crystal & symmetry & case & method & remark & theoretical band gap [eV] \\
\hline
NbRbCl₆ & R3̄, no. 148 & (112̄0)-oriented surface, film thickness 14.1 Å & N12-SX & - & 3.46 \\
ordered Ga₀.₆Al₀.₄P₀.₈Sb₀.₂ & R3m, no. 160 & (112̄0)-oriented surface, film thickness 5.9 Å & DFT (PBEsol) & doubtful: the gap is so narrow that the bands may be crossed or inverted & 0.11 \\
NiHfSb & Pmma, no. 51 & - & HSE06+D3(BJ) & - & 0.00 \\
WGe₂ & I4/mmm, no. 139 & (101)-oriented surface, film thickness 15.3 Å & HSEsol & - & 0.00 \\